Simulation summary

Q: What does HSE06 give for CoZrSi (Pnma) (+2.4% biaxial strain in the (010) plane, other dimensions held)?
A: The calculated band gap is 0.00 eV.

Q: What does HSE06 give for YLu3O6 (R-3) (on the lattice of Lu3ScO6)?
A: The calculated band gap is 5.74 eV.